- substrate-free Hf₀.₅Zr₀.₅O₂ film with a thickness of 8 cation layers, cut parallel to the (110) plane of the polar Pca21 crystal, spontaneous polarization along c, Hf and Zr on alternating atomic planes, substitutional NH on O sites at 3 per 37 Å² of each surface: r²SCAN+rVV10 (remark: the same calculation in HSE06 missed its lab check; sensitive to the arrangement of H; the k-mesh can miss a band edge) ionization energy (IE) from the bulk VBM to the mean vacuum level of the two faces 6.17 eV
- unsupported 3-cation-layer ZrO₂ (111) slab cleaved from the centrosymmetric orthorhombic Pbcn phase, indexing cell: 5.0 × 5.6 × 5.2 Å, adsorbates: none: one-shot HSE06 on r²SCAN+rVV10 orbitals and geometries (remark: not checked against measurements; the Pbcn crystal isn't quite a minimum; the film left that phase as it relaxed, and what it became depends on the search; the k-mesh can miss a band edge) energy from the valence band maximum to the vacuum level (average of both surfaces) 7.89 eV, electron affinity averaged over both surfaces 2.33 eV, theoretical bandgap (counting any surface states) 5.55 eV
- a free-standing (100) film of 3 cation layers cut from tetragonal (P42/nmc) HfO2, indexed on a 3.6 × 3.6 × 5.2 Å cell, bare: HSE06 on r²SCAN+rVV10 geometries (remark: not checked against measurements; the film left that phase as it relaxed, and what it became depends on the search; the k-mesh can miss a band edge) energy from the valence band maximum to the vacuum level (average of both surfaces) 7.78 eV, electron affinity averaged over both surfaces 2.69 eV, theoretical bandgap (counting any surface states) 5.10 eV